First-principles data

gas-phase dissociative electron attachment e⁻ + PH(iPr) → PH + iPr⁻
functional: r2SCAN-D4//ωB97X-D3(BJ)
remark: not checked against measurements
0 K thermochemical limit for the reaction: 2.87 eV